Simulation summary

Zr2N2Se (space group P63/mmc), (0001) surface, ending in half a plane of Se over Zr by DFT (r2SCAN) -> surface energy 1.02 J/m²
ErMoO4Cl (space group C2/m, #12), S-for-Cl substitution (SCl) by r2SCAN with HSE06 band edges (remark: 4f levels left out) -> transition level above valence band (0/-1) 2.48 eV, transition level below conduction band (0/-1) 1.27 eV
CsSb(PO4)2 (space group P-3, #147), Cl-for-O substitution (ClO), 2d (1/3, 2/3, z) with z = 0.15 by r2SCAN with HSE06 band edges -> unpaired electrons (charge +1) 0.00, unpaired electrons (charge 0) 1, unpaired electrons (charge -1) 0.00
(0 1 0)-oriented Cu2MnGeS4 surface (space group Pmn21, #31), top layer 2 S, then 2 Cu by DFT (r2SCAN) -> surface energy 0.26 J/m²
(0 1 0)-oriented Sb2O3 surface (space group Pccn, #56), top layer O, then Sb, from the bulk band edges by DFT (r2SCAN) -> electron affinity 3.44 eV
(0001)-oriented Ti2TlC MAX phase surface, top layer a half layer of Tl, then Ti by DFT (r2SCAN) -> outer atoms move out from slab middle (Tl) 0.02 Å
full-Heusler Pd2MnSn by DFT (r2SCAN) -> formation energy -0.53 eV per atom
Ag2Ga2TeS3 (space group C2), (20-1) surface, ending in S over Ga, from the bulk band edges by DFT (r2SCAN) -> electron affinity 4.49 eV
Sr3SiO5 (space group I4/mcm), (100) surface, ending in Sr over 2 O by DFT (r2SCAN) -> outer atoms move out from slab middle (Sr) -0.21 Å
TeSe5 (space group C2), (20-1) surface, ending in half a plane of Te over Se, from the bulk band edges by hybrid DFT (HSE06) -> electron affinity 3.90 eV
(1 1 1)-oriented Ru2MnAl surface (space group Fm-3m, #225), top layer Mn, then Ru by DFT (r2SCAN) -> work function 4.08 eV
(1 0 -2)-oriented Tutton salt Rb2Ni(SeO4)2·6H2O surface, top layer a half layer of H, then a half layer of H and H, from the bulk band edges by hybrid DFT (HSE06) -> ionization energy 7.26 eV